formula; space group; case; theory; result
ferroelectric LiTaO3; R3c; Ba on Ta's site; r2SCAN; "dNN(Ba–O) at q = -3 2.36 Å; magnitude of the Ba displacement from its lattice site for defect charge -3 0.42 Å"
tetragonal GeO2; -; germanium-site barium (Ba(Ge)); HSE06; "dNN(Ba–O) at q = +1 2.13 Å; magnitude of the Ba displacement from its lattice site for defect charge +1 0.45 Å; dNN(Ba–O) at q = 0 1.97 Å; magnitude of the Ba displacement from its lattice site for defect charge 0 0.64 Å; dNN(Ba–O) at q = -1 2.14 Å; magnitude of the Ba displacement from its lattice site for defect charge -1 0.55 Å"